DFT results

Within DFT (PBE), a two-dimensional crystal of GeS (on the lattice of GeSe) is found to have a hole mass (harmonic mean over directions) of 1.139 m_e.

Within rev-vdW-DF2, SbBN2 in P-3m1, #164 is found to have a hole mass (harmonic mean over directions) of 0.592 m_e.